rVV10 gives MoTaSeTe3 (P3m1, trigonal) a DOS near EF (about ±0.4 eV) of 0.480 states/eV per atom, a spin polarisation near the Fermi level of -1.66 % and a maximum atom-resolved spin moment of 0.193 μB.

WC gives PdAu (Pm-3m, cubic) a cell volume per atom of 15.9 A^3/atom.

r2SCAN meta-GGA gives MgHCl (P63/mmc, hexagonal) (+0.75% (11-20) biaxial strain) a theoretical minimum direct band gap of 3.676 eV.

PET-OMat-S (machine-learned potential) predicts that Y4AsSb2Se (Imma, orthorhombic) (ordered, space group Imma, 62% unlike pairs) has a ΔHf of -1.41 eV/atom.